RuNi7Si4 (P-3m1, trigonal), at p = 5 GPa by BLYP => DOS near E_F (about ±0.4 eV) 0.522 states/eV per atom
MoSn3S8 (R-3m, rhombohedral), -3.6% biaxial strain in (11-20), no Poisson relaxation by rev-vdW-DF2 (remark: doubtful: differences from other cells or methods may come from unequal k-meshes, smearings or other settings) => DOS near E_F (about ±0.4 eV) 0.439 states/eV per atom, spin polarization ratio near the Fermi energy 19.65 %, maximum atom-resolved spin moment 0.763 Bohr magnetons
Ti3W3Al2C4 (P3m1, trigonal) by GGA-PBE => DOS near E_F (about ±0.4 eV) 0.389 states/eV per atom
Ca2Si3C (R32, rhombohedral), under uniaxial strain of +2.4% in the [1-100] direction, other dimensions fixed by GGA-PBE => DOS near E_F (about ±0.4 eV) 0.312 states/eV per atom, E_strained − E_unstrained 4.013 meV atom⁻¹, uniaxial stress (tension positive) 2.933 GPa
Ta2Mo4CN5 (P3m1, trigonal), +2% equibiaxial strain in (0001) by GGA-PBE => DOS near E_F (about ±0.4 eV) 0.416 states/eV per atom, E_strained − E_unstrained 16.01 meV atom⁻¹, mean in-plane normal stress in the tension-positive convention 12.04 GPa
spinel Ni3S4, under uniaxial strain of +3% in the [111] direction, other dimensions fixed by r²SCAN => DOS near E_F (about ±0.4 eV) 0.598 states/eV per atom, E_strained − E_unstrained 7.872 meV atom⁻¹, uniaxial stress (tension positive) 5.554 GPa
ordered Hf0.5Zr0.5N (P3m1, trigonal) by MS2 (remark: doubtful: the k-mesh, or the interpolation on it, may be too coarse) => DOS near E_F (about ±0.4 eV) 0.255 states/eV per atom
Ta2NbWO8 (C2/m) by AM05 => DOS near E_F (about ±0.4 eV) 0.454 states/eV per atom
In4AuAlAs5P (Cm, monoclinic) by TPSS => DOS near E_F (about ±0.4 eV) 0.296 states/eV per atom
Ta2NbCN2 (Pm, monoclinic) by r²SCAN => DOS near E_F (about ±0.4 eV) 0.219 states/eV per atom
MoGe2 (Pnma), +2.4% uniaxial strain along [100] by r²SCAN => DOS near E_F (about ±0.4 eV) 0.135 states/eV per atom
NbMo3N4 (P-6m2, hexagonal), P-6m2 ordering, 12% unlike pairs by GGA-PBEsol => DOS near E_F (about ±0.4 eV) 0.455 states/eV per atom
Ga3P2Sb (P2/m) by r²SCAN => DOS near E_F (about ±0.4 eV) 0.438 states/eV per atom
Fe2CoPt (Amm2), -1.5% uniaxial strain along [001] by GGA-PBE => DOS near E_F (about ±0.4 eV) 1.018 states/eV per atom, spin polarization ratio near the Fermi energy -49.42 %, maximum atom-resolved spin moment 2.822 Bohr magnetons, E_strained − E_unstrained 0.614 meV atom⁻¹, uniaxial stress (tension positive) -1.341 GPa
ZrTi2N3 (C2/m, monoclinic), +2.4% biaxial strain in (010), no Poisson relaxation by GGA-PBEsol => DOS near E_F (about ±0.4 eV) 0.412 states/eV per atom, E_strained − E_unstrained 22.49 meV atom⁻¹, mean in-plane normal stress in the tension-positive convention 14.10 GPa
NbWTi2O8 (Immm), +3% uniaxial strain along [100] by vdW-DF-cx => DOS near E_F (about ±0.4 eV) 0.580 states/eV per atom, E_strained − E_unstrained 8.210 meV atom⁻¹, uniaxial stress (tension positive) 7.509 GPa